{"formula": "Mg4Sn3GeSb8", "sg": "P1", "xc": "HSE06", "ρ_calc [g/cm^3]": 4.601, "average nearest-neighbour interatomic distance [Å]": 2.758, "lattice parameter along the a axis [Å]": 7.491, "b lattice parameter [Å]": 7.867, "unit-cell edge length c [Å]": 9.188, "average Sb-site bond length (4 nearest neighbors) [Å]": 2.803}
{"formula": "TaAlPb2O6", "sg": "Fm-3m, No. 225", "xc": "HSE06", "atomic volume [Å^3/atom]": 12.0}